- isolated system of one neutral manganese atom and one neutral molybdenum atom, lowest state found, E(AB) − E(A) − E(B): scalar-relativistic Hartree-Fock (remark: not checked against measurements) two-body interaction energy at 2 Å separation 3.546 eV, two-body interaction energy at 2.2 Å separation 1.973 eV
- isolated system of one neutral rubidium atom and one neutral cadmium atom, lowest state found, E(AB) − E(A) − E(B): scalar-relativistic CCSD(T) (remark: not checked against measurements) two-body interaction energy at 0.9 Å separation 335.6 eV, two-body interaction energy at 1 Å separation 210.7 eV, two-body interaction energy at 1.1 Å separation 136.7 eV, two-body interaction energy at 1.2 Å separation 91.36 eV, two-body interaction energy at 1.3 Å separation 62.40 eV, two-body interaction energy at 1.4 Å separation 43.32 eV
- an isolated pair of neutral Mn and Kr atoms, lowest electronic state found, relative to the separate atoms: scalar-relativistic r2SCAN (remark: not checked against measurements) two-body interaction energy at 1.2 Å separation 50.96 eV, two-body interaction energy at 1.3 Å separation 34.27 eV, two-body interaction energy at 1.4 Å separation 23.37 eV, two-body interaction energy at 1.5 Å separation 16.14 eV, two-body interaction energy at 1.6 Å separation 11.35 eV, two-body interaction energy at 1.8 Å separation 5.400 eV
- isolated system of one neutral chromium atom and one neutral silver atom, lowest state found, E(AB) − E(A) − E(B): scalar-relativistic PBE0 (remark: not checked against measurements) two-body interaction energy at 2 Å separation 0.757 eV, two-body interaction energy at 2.2 Å separation -0.542 eV, two-body interaction energy at 2.4 Å separation -1.048 eV